First-principles data

crystal; symmetry; method; result
CaCo2AlSi2; Cmcm; the RPA on the volume (on r2SCAN's orbitals); volume by the RPA 15.16 Å³ per atom
BaSrCrRuO6; P6_3mc, hexagonal; DFT-r2SCAN; calculated band gap 0.76 eV